Computed values

At the DFT-PBEsol level, a (110)-oriented surface of tetragonal IrNb8 in I4/mmm (20.5 Å thick) shows a work function of 4.60 eV. According to HSE12s+SOC, a (100)-cut slab of Sn2ZnPdSr (roughly 9 angstroms thick, using the ordered phase's crystallographic axes, outermost palladium atoms replaced by platinum) has a work function of 3.96 eV. At the r²SCAN+SOC level, a (100)-oriented surface of tetragonal ReCaBa2O6 (8.8 Å thick) shows a work function of 2.79 eV. At the rev-vdW-DF2 level, a (110)-oriented surface of tetragonal Au2InSb in P4/mmm (11.2 Å thick) (remark: doubtful) shows a work function of 4.68 eV.